Simulation summary

Q: What does r2SCAN on HSE06 geometries give for Sb substituting for N in aluminum nitride AlN (charge +2, spin 1, about Cs symmetry, nucleus: Al with 4 N at 1.87 to 2.04 Å, 1 Sb at 2.56 Å and 3 Al at 2.57 to 2.58 Å, 2.56 Å from the atom with the most spin) (remark: the isotropic part lacks core polarization)?
A: The isotropic ²⁷Al hyperfine coupling a is -17.8 MHz and the axial ²⁷Al hyperfine coupling b (A∥ = a + 2b) is 2.58 MHz.

Q: What does PBEsol on HSE06 geometries give for Cl on O's site next to interstitial O in alpha-Al2O3 (R-3c) (charge 0, spin 1/2, about C1 symmetry, nucleus: Al with 7 O at 1.86 to 2.17 Å, 1.86 Å from the atom with the most spin) (remark: this charge is never the stable one; the isotropic part lacks core polarization)?
A: The isotropic ²⁷Al hyperfine coupling a is -23.2 MHz and the axial ²⁷Al hyperfine coupling b (A∥ = a + 2b) is 0.77 MHz.